DFT results

- trisilylamine adsorbed on Ir(111), with a quarter layer of O in fcc hollows (2×2), adsorbed without dissociation, 0.98/nm²: rev-vdW-DF2 (remark: not checked against measurements; at best metastable, as a reacted form is lower in r2SCAN+rVV10) adsorption energy (negative if bound) -0.63 eV